When the gas-phase protolysis HfF4 + HBr → HfBrF3 + HF is calculated with transition-state theory with Eckart tunneling on ωB97M-V//ωB97X-D3(BJ) (remark: this method missed its lab check on rates), the log10 of the bimolecular rate constant in cm³/(molecule·s) at 100 °C (high-pressure limit) is -15.1, the log10 of the bimolecular rate constant in cm³/(molecule·s) at 200 °C (high-pressure limit) is -14.6, the log10 of the bimolecular rate constant in cm³/(molecule·s) at 300 °C (high-pressure limit) is -14.2 and the log10 of the bimolecular rate constant in cm³/(molecule·s) at 400 °C (high-pressure limit) is -14.0. We ran PBEsol on r2SCAN geometries on Hf migration by the vacancy mechanism in MoP (P-6m2) (on Mo's site, paired with a vacancy of Mo) (remark: not checked against measurements; a structure wasn't relaxed in its final electronic state) and found that its E_b(solute–vacancy), with E_b > 0 for attraction is 0.03 eV. When the reaction Si2H6* → 2 SiH3* on Si-terminated tetragonal MoSi2(112) precovered with 6.5 Br per nm² (1.24 nm² cell) is calculated with harmonic transition-state theory on r2SCAN+rVV10//rev-vdW-DF2 (remark: the same calculation in rev-vdW-DF2 missed its lab check on clean surfaces' barriers; the layer has a lower arrangement that the search missed; the surface itself rearranges; DFT didn't follow the whole path), the common logarithm of the reaction probability per surface collision from the gas phase at 300 °C, layer blocking not included is -17.2. When S at a substitutional site (S_C) in cubic diamond (C) (charge +1, spin 1/2, about C3v symmetry, nucleus: C with 4 C at 1.53 to 1.55 Å, 3.9 Å from the atom with the most spin, mean of 6 alike) is calculated with DD-PBE0 on HSE06 geometries, the isotropic ¹³C hyperfine coupling constant is 7.29 MHz, the dipolar ¹³C hyperfine coupling constant T (A∥ = a_iso + 2T) is 0.53 MHz and the net spin within the atom's Voronoi cell is 0.005 electrons. When the Mg-La pair (Mg_Al–La_Al) in alpha-Al2O3 (charge 0, spin 1/2, about C1 symmetry, nucleus: O with 4 Al at 1.86 to 1.99 Å, 2.74 Å from the atom with the most spin) is calculated with HSE06, the PAW-sphere p spin population of the atom is 0.019 electrons. When InGaZnO4:Te (R3m, 11.1% substitution on the In site, [Te] = 1.4×10²¹ cm⁻³) (periodically doped crystal, Ga and Zn segregated by layer, neutral dopants in a C_s configuration, cell held at the pristine r2SCAN size and shape, no spin-orbit interaction) is calculated with r2SCAN (remark: not checked against measurements; another form is close in energy, and other methods may prefer it), the mean energy of the Te p level in the conduction band relative to the VBM is 4.96 eV, the bottom of the Te p level in the conduction band (above the valence band edge) is 4.10 eV, the Te p level top in the CB, measured from the VBM is 5.64 eV, the occupancy of the Te-derived p level in the CB is 0.0 % and the share on Te of the Te p level in the conduction band is 32 %. We ran PBEsol + Landauer transport on the fcc Ir Σ3(111)[1-10] symmetric tilt GB (coherent twin) with Sn solute (substituted for Ir, areal solute concentration 1.3 atoms/nm²) (remark: the same calculation in r2SCAN missed its lab check on pure metals' clean boundaries; may not be converged) and found that its Δγ_GB (specific resistance change from the clean GB) is 0.0993 fΩ m², its resistance-area product is 0.196 fΩ m², its R̄ is 27.3 % and its Landauer conductance per unit area is 1.393 ×10¹⁵ S/m². When the ligand transfer Cl* + HI → I* + HCl, which hands I to a top Mg atom (originally bonded to 5 Cl) on (10-14) MgCl2 (in-plane supercell area: 1.56 nm2) is calculated with r2SCAN+rVV10 (remark: not checked against measurements), the adsorption energy E_ads prior to reaction, with negative values for exothermic adsorption is -0.33 eV, the reaction energy from the separated reactants to the separated products is 0.12 eV and the final-state energy before desorption, relative to the separated reactants is 0.27 eV. When the Mg-C pair (Mg_Si–C_O) in quartz (O2Si) (No. 154) (minimum-energy configuration at every charge state) is calculated with HSE06 (remark: the spin is unsure; the supercell may bias an open shell's anisotropy; depends on the cell's size; its two charges lie on unlike sites or axes; it may have changed its form; not checked against measurements), the thermodynamic transition level ε(0/-1) relative to the valence band maximum under +2% biaxial strain in the (001) plane is 5.033 eV. We ran r2SCAN molecular dynamics on the recoil ejection of AlH from the surface of initially clean Al(111) with 1.2 H atoms added per nm² (kick along the outward normal to the group AlH as a whole, which has 9 Al-Al and 2 H-Al bonds to the surface and whose Al lies 0.86 Å below the highest atom, 0.83 nm² cell at 0 K, one trajectory after a recoil of 4.734 eV, the departing fragment being the kicked atoms with any ligands that hung on them, less any that have broken away) and found that its E_⊥ of the departing fragment at 9.24 fs is 4.35 eV, its E_⊥ of the departing fragment at 19.11 fs is 3.77 eV, its E_⊥ of the departing fragment at 29.6 fs is 3.21 eV, its E_⊥ of the departing fragment at 40.8 fs is 2.74 eV, its E_⊥ of the departing fragment at 52.83 fs is 2.41 eV and its E_⊥ of the departing fragment at 65.39 fs is 1.75 eV. When the reaction Nb-O + CH3OH → Nb-OCH3 + H-O of one molecule with one Nb-O bond in Nb2O5 in the amorphous state (single typical site: bond length 2.15 Å, Nb under attack with 6 O neighbors, departing O with 3 Nb neighbors and angles to the bond of 118° and 131°) is calculated with transition-state theory on r2SCAN+rVV10 (remark: not checked against measurements; a learned potential made the glass; other bonds change too; includes the molecule's move from another atom, where it may react more easily; the attacked bond doesn't fully break; no tunnelling or back reaction), the log₁₀ A (pre-exponential factor A in s⁻¹, with zero-point correction, 25 °C) is 13.5, the log₁₀ A (pre-exponential factor A in s⁻¹, with zero-point correction, 400 °C) is 13.3 and the log₁₀ A (pre-exponential factor A in s⁻¹, with zero-point correction, 900 °C) is 13.2. When the Mg-F pair (Mg_Ti–F_O) in tetragonal O3SrTi (No. 140) (charge -1, on the O site with 2 Ti at 1.96 Å and 4 Sr at 2.76 Å, atom: F with 1 Mg at 2.00 Å, 1 Ti at 2.12 Å and 4 Sr at 2.60 to 2.95 Å, part of the defect) is calculated with r2SCAN ΔSCF (remark: such values missed their lab check, which had only other elements), the F 1s XPS chemical shift vs. F on the O site (q = +1) is -0.06 eV, the initial-state term of ΔE_B(F 1s) (reference: F on the O site, defect charge +1) is -0.26 eV and the final-state screening term in ΔE_B(F 1s) relative to F_O(q = +1) is 0.20 eV.